Calculated properties

| Compound | Symmetry | Functional | Remark | Electronic thermal conductivity by Wiedemann Franz at 300 K (PBEsol) [W/(m K)] | Bulk over shear modulus | Longitudinal sound speed [km/s] | Transverse sound speed [km/s] | Mean sound speed [km/s] | Debye temperature [K] | Minimum lattice thermal conductivity [W/(m K)] |
|---|---|---|---|---|---|---|---|---|---|---|
| Y166 | P6/mmm, hexagonal | r²SCAN | metallic, and in good metals electrons carry most of the heat | 37 | 1.22 | 4.06 | 2.54 | 2.80 | 309 | 0.70 |